Simulation summary

1. AgCuAlTe3 [P1]: SevenNet-l3i5 (machine-learned potential) compression modulus 41 GPa
2. CsCdBiBr6 [P312]: LDA compression modulus 12 GPa
3. ordered In0.8Al0.2As0.4Sb0.6 [Cm, No. 8]: MACE-MPA-0+D3(BJ) (machine-learned potential) compression modulus 50 GPa
4. RbBeSb [P-6m2]: PBEsol compression modulus 32 GPa